Computed values

Crystal; Space group; Theory; Mean distance from the Ge site to its 7 nearest neighbours [Å]
ZrGeO4; P2_1, No. 4; DFT-LDA; 2.082
NbGeO4; P2/c, No. 13; DFT (PBEsol); 2.056